Calculated properties

r2SCAN run on SrMg2Sb2 (No. 164) finished: magnetic moment = 0.0 μB per atom
HSE06, on r²SCAN+rVV10's cells run on Sr3CaSiI4 (C2/m) finished: slope of the HSE06 band gap with pressure = -200 meV per GPa, HSE06 gap's slope with the logarithm of the volume = 3.53 eV